Computed values

* ZnS–ZnSe alloy (15% ZnSe) doped with Na to 10^16.4 cm⁻³, grown at 1000 °C, anion share 1 and a hydrogen partial pressure of 10^−1 bar, with a post-growth anneal at 500 °C: our DFT code (r²SCAN) (remark: hydrogen from H2 or its compound with the anion, whichever gives it the lower chemical potential) log₁₀ of the hole density in cm⁻³ 17.09, dopant chemical potential relative to saturation -0.663 eV
* LaRu2B2 (Fddd): DFT (PBE) E$_{form}$ -0.51 eV atom⁻¹
* cubic ThAgAu$_2$ (Fm$\bar{3}$m): r2SCAN meta-GGA average volume per atom 21.9 Å³/atom
* orthorhombic Ag$_3$PSe$_4$ (Pmn2$_1$): r2SCAN meta-GGA ρ 5.71 g/cm³, energy relative to competing phases 2 meV per atom, cohesive energy (E$_{coh}$) 2.92 eV atom⁻¹
* monoclinic PbSbF$_9$ (C2/c): optB86b-vdW ρ 5.22 g/cm³, energy relative to competing phases 20 meV per atom
* Si: silicon with 2 O and 1 Si added, structure 9f337b: our DFT code (PBEsol) energy relative to the starting structure 0.42 eV
* Y$_2$CdS$_4$ thiospinel (100), same facet, different termination: r²SCAN+rVV10 (remark: may be polar) surface energy per unit area 0.90 J m-2
* hexagonal YAlO$_3$ (21$\bar{3}$0): r²SCAN+rVV10 surface energy per unit area 1.20 J m-2
* WC on 2.6 nm HfO2 and 0.4 nm SiO2, cap plane with 1 Y, oxygen plane with 2 N: our DFT code (r²SCAN) gate threshold voltage 0.224 V, common logarithm of the gate leakage current per unit area -5.41 A/cm², WF_eff 4.43 eV
* 10 µm of 3C-GaP, doped to 1e16 cm⁻³: DFT (PBEsol) formation energy with respect to the binary compounds 0.0 meV per atom
* cubic SrPd$_3$ (221) (Pm$\bar{3}$m): r2SCAN meta-GGA WF 3.23 eV
* 1.06-µm-thick InP doped at 1.5×10¹⁶ cm⁻³: VASP (mBJ) V$_{BR}$ 51.3 V, log10 of the tunneling current at the breakdown voltage -15.5 A/cm², electron ionisation threshold energy 3.29 eV, electron drift speed at breakdown 0.545 10⁷ cm/s, field strength for a hole impact ionisation rate of 10⁴ per cm 0.437 MV/cm